DFT results

| crystal | symmetry | system | theory | result |
|---|---|---|---|---|
| ZnSnBi2 | I-42d | +1.5% uniaxial strain along [001] | MS-PBEl | electronic density of states near the Fermi level (within about 0.2 eV) 0.108 states/eV per atom |
| Sn<sub>4</sub>S<sub>5</sub> | I4/m | (110) plane strained biaxially by +1.2% | r2SCAN meta-GGA | electronic density of states near the Fermi level (within about 0.2 eV) 0.404 states/eV per atom; ΔE vs. the undeformed cell 1.915 meV per atom; avg. in-plane stress (+ = tension) 1.035 GPa |
| WC-type NbN | P-6m2 | +3% shear strain between [11-20] and [1-100] | DFT (PBEsol) | electronic density of states near the Fermi level (within about 0.2 eV) 0.116 states/eV per atom; directionally averaged resistivity–mean free path product 58.76 10⁻¹⁶ Ω m²; ΔE vs. the undeformed cell 5.658 meV per atom; tangential stress 5.717 GPa |
| TiGaB | P-6m2 | (0001) plane strained biaxially by -1% | r2SCAN meta-GGA | electronic density of states near the Fermi level (within about 0.2 eV) 0.145 states/eV per atom; ΔE vs. the undeformed cell 3.581 meV per atom; avg. in-plane stress (+ = tension) -4.808 GPa |